Calculated properties

r2SCAN+rVV10 predicts that the reaction C2H5* + H2O → C2H6 + OH* at a full inhibitor layer of iodoethane (bound by EtI → C2H5* + I*; 2.7 per nm²) on bare copper(111) (in-plane cell area 1.48 nm²) has a transition-state Bader charge of the reacting C atom of -0.35 e, a transition-state Bader charge of the reacting O atom of -1.20 e and a transition-state Bader charge of the reacting H atom of 0.52 e.
PBEsol + Boltzmann transport with a constant relaxation time predicts that orthorhombic CuScSi (space group Pnma) (structure optimized with r2SCAN, axes chosen so that c > a > b) (remark: the same calculation in r2SCAN missed its lab check on Hall coefficients for a constant mean free path) has an ordinary Hall coefficient R0 at 295 K in a weak field parallel to a (negative for electron-like carriers) of 4.99 ×10⁻¹⁰ m³/C, an ordinary RH at 295 K (H ∥ b, low-field limit, negative if electron-like) of -2.79 ×10⁻¹⁰ m³/C, a low-field ordinary Hall coefficient RH at 295 K for B ∥ c of 11.5 ×10⁻¹⁰ m³/C and an orientation-averaged normal Hall coefficient at 295 K (low field, negative for n-type conduction) of 4.55 ×10⁻¹⁰ m³/C.
r²SCAN gives the magnesium–titanium complex (Mg_Si–Ti_Si) in beta-silicon nitride (charge -2, C1 symmetry, atom: the defect's Mg, with 4 N as neighbours) a largest wavenumber from the one-atom partial Hessian (rest of the lattice frozen) of 485 cm^-1, a second-highest vibrational wavenumber from the single-atom partial Hessian (all other atoms frozen) of 446 cm^-1 and an Einstein wavenumber along the softest principal axis (all other atoms fixed) of 419 cm^-1.
r2SCAN with HSE06 band edges predicts that oxygen incorporated on the phosphorus sublattice in zinc-blende boron phosphide (space group F4̄3m) (remark: this method missed its lab check on levels) has an E_ZPL (electron capture, initial charge +1) of 1.21 eV, a relaxation energy for electron capture in charge state +1 of 0.12 eV, a mean phonon energy Eph for capture of an electron by the +1 charge state of 67 meV, a lower-bound Huang-Rhys factor for capture of an electron by the defect with charge +1 of 1.8, a classical energy barrier to non-radiative electron capture by the defect in charge state +1 of 2.52 eV and an emission linewidth at 300 K for electron capture by the +1 charge state of 0.23 eV.
r²SCAN predicts that the carbon–hydrogen complex (C_Si–Hᵢ) in diamond cubic silicon (charge -1, C3v symmetry, atom: the defect's C, with 1 H and 3 Si as neighbours) has a largest wavenumber from the one-atom partial Hessian (rest of the lattice frozen) of 765 cm^-1, a second-highest vibrational wavenumber from the single-atom partial Hessian (all other atoms frozen) of 639 cm^-1 and an Einstein wavenumber along the softest principal axis (all other atoms fixed) of 626 cm^-1.
HSE06 on r2SCAN geometries predicts that the threading mixed (a+c) dislocation in InN (space group P63mc) (Burgers vector 1/3⟨11-23⟩, line along [0001], glide plane (1-100), core structure: 5/7 ring, dipole array with cores 21 Å apart) (remark: this method missed its lab check; the cell has little or no gap, so it may not be converged; an electronic state is unsure; bands overlap or are partly filled) has a HOMO position above bulk Ev, bulk bandgap 0.68 eV of 0.46 eV and a lowest unoccupied level relative to the bulk VBM (bulk band gap 0.68 eV) of 0.54 eV.
HSE06 ΔSCF on r2SCAN+rVV10 geometries predicts that a Sn atom (bonded to 4 Br) of gaseous tin tetrabromide (SnBr4) (isolated molecule) has a core-level Sn 3d5/2 binding-energy shift (relative to Sn bonded to 4 C in gaseous SnMe4) of 3.30 eV.
HSE06 on r2SCAN+rVV10 geometries predicts that perovskite BaTiO3 with 1 Ti vacancy and 2 O vacancies in 8 formula units (lowest arrangement found, stress-free, space group Cm) (remark: not checked against measurements) has a computed bandgap energy of 3.56 eV.
r²SCAN gives the fluorine–gallium complex (F_O–Ga_In) in cubic indium(III) oxide (q = +1, 6-fold coordinated In site, host In–O bond lengths 2.13–2.23 Å) (remark: such values missed their lab check, which had only other elements) a mean initial-state In 3d binding energy shift of 2 atoms at 2.6 Å from the defect centre, relative to the pristine crystal of 0.58 eV, an initial-state shift in In 3d core-electron binding energy (ΔCEBE) from its perfect-crystal value, for a single atom 2.7 Å from the defect center of 0.50 eV, an initial-state shift in In 3d core-electron binding energy (ΔCEBE) from its perfect-crystal value, for a single atom 3.6 Å from the defect center of 0.45 eV and an initial-state shift in In 3d core-electron binding energy (ΔCEBE) from its perfect-crystal value, for a single atom 4.4 Å from the defect center of 0.25 eV.
r2SCAN on r2SCAN+rVV10 geometries gives one Xe atom in amorphous SiOC (9 at.% C, no H, modeled as Si₄₂C₁₀O₆₄) (closest guest–host pair Xe···O at 2.95 Å, in one cell's bottleneck, bounded by a ring of 12 Si, 1 C and 11 O and centred 2.75 Å from the nearest atom of the glass without the guest) (remark: not checked against measurements; the glass is a bond-switching model; the top is approximate, as no saddle converged) a permeation energy barrier ΔE_perm (top of the easiest pathway through the glass, with the free gas as zero) of 0.65 eV and a migration energy Em (deepest site to the peak of the lowest-barrier path across the glass) of 0.72 eV.
transition-state theory on RPBE//r2SCAN+rVV10 predicts that the reaction TiCl3* → TiCl2* + Cl* (further dissociation; following TiCl4 → TiCl3* + Cl*; the grafted Ti is bonded to three Rh of the surface) on bare Rh(111) (0.99 nm² cell) (remark: not checked against measurements; its electronic state is in doubt; r2SCAN+rVV10's magnetism here may be an artefact) has a log10 of the rate coefficient for crossing the barrier, in s⁻¹, at 100 °C of 6.2, a log10 of the rate coefficient for crossing the barrier, in s⁻¹, at 200 °C of 7.4, a log10 of the rate coefficient for crossing the barrier, in s⁻¹, at 300 °C of 8.3 and a log10 of the rate coefficient for crossing the barrier, in s⁻¹, at 400 °C of 8.8.
GGA-PBEsol gives an arsenic interstitial in wurtzite beryllium oxide (space group P6₃mc) (minimum-energy geometry along the jump path) (remark: a rival form or path lies close; not checked against measurements) a lowest diagonal component of the elastic dipole tensor in its principal axes, for charge state -1 and a Fermi level at the valence band edge (positive if it swells the crystal) of 27.7 eV, a second-largest principal value of the elastic dipole tensor Pij at q = -1 with the Fermi level at the valence band edge (positive sign for expansion) of 41.5 eV and a largest principal value of the elastic dipole tensor in charge state -1 with the Fermi level at the VBM (positive for lattice expansion) of 43.9 eV.
transition-state theory on optB88-vdW//r2SCAN+rVV10 (no better than guessing on published processes) predicts that the initial uptake of bis(acetylacetonato)dioxomolybdenum with no inhibitor on amorphous WO3 with 4.1 OH per nm² (a model of tungsten's native oxide) versus amorphous Si3N4 with 4.3 NH2 and 4.3 NH per nm² (precursor pressure of 10 Pa) (remark: r2SCAN+rVV10 missed its lab check on sticking probabilities; first steps on ideal surfaces, not a film's selectivity; one patch of a glass that a learned potential made; the limits are for a further step that takes 1 s or no time; the slab has a lower form; this approach missed its lab check on selectivity; uptake on Si3N4 may be too low; uptake on oxidised W is rough) has a lower limit of log10 of the uptake rate on oxidised W over that on Si₃N₄ at 150 °C of -10.2, a lower limit of log10 of the uptake rate on oxidised W over that on Si₃N₄ at 250 °C of -9.2, a lower limit of log10 of the uptake rate on oxidised W over that on Si₃N₄ at 350 °C of -8.0, an upper bound on log10(rox-W/r_Si₃N₄) at 150 °C of 0.1, an upper bound on log10(rox-W/r_Si₃N₄) at 250 °C of -0.6 and an upper bound on log10(rox-W/r_Si₃N₄) at 350 °C of -0.8.
harmonic transition-state theory on r2SCAN+rVV10//rev-vdW-DF2 gives the reaction Ir(CH2CHCH2)* → Ir* + CH2CHCH2* on Ir(211) (remark: the same calculation in rev-vdW-DF2 missed its lab check on barriers) a log10 of the forward rate coefficient in s⁻¹ at 200 °C of 1.0, a log10 of the forward rate coefficient in s⁻¹ at 300 °C of 3.1, a log10 of the forward rate coefficient in s⁻¹ at 400 °C of 4.5 and a log10 of the site-normalized backward rate constant in s⁻¹ at unit coverages, 300 °C of 0.8.
B2GP-PLYP-D3(BJ)//ωB97X-D3(BJ) predicts that gas-phase negative ion formation via e⁻ + SiOCl → SiO⁻ + Cl (remark: not checked against measurements) has a thermochemical onset at 0 K of 1.77 eV.
r2SCAN+rVV10 predicts that O-deficient, Yb-doped monoclinic Hf₀.₅Zr₀.₅O₂ (P21/c), 18.8% of cation sites holding Yb and 4.69% of O sites empty for charge neutrality (zero external stress, random alloy modelled by one Hf₁₃Zr₁₃Yb₆O₆₁ SQS) (remark: the monoclinic phase is strongly distorted) has an ECN of O of 3.4 and a mean O bond length of 2.141 Å.